| crystal | space group | case | functional | remark | result |
|---|---|---|---|---|---|
| MoS3Te3W2 | - | ultrathin sheet | r2SCAN+D3(BJ) | doubtful | electron affinity 4.73 eV |
| Ge5Si3 | Pmm2, no. 25 | neutral silicon vacancy (V_Si) (next to 3 Ge and 1 Si), under +0.75% of biaxial strain in the (100) plane ({110} on the underlying cubic axes), 32-atom cell, Ge-rich | DFT (LDA) | doubtful | formation energy 3.27 eV |
| (010) Ni3Te2 surface | P21/m, no. 11 | 5.7 Å film | DFT-PBE | - | density of states within about 0.2 eV of the Fermi level 0.929 states/eV per atom |
| Zr2MoWTe16 | I422 | - | SevenNet-l3i5 (machine-learned potential) | - | bulk modulus 20 GPa |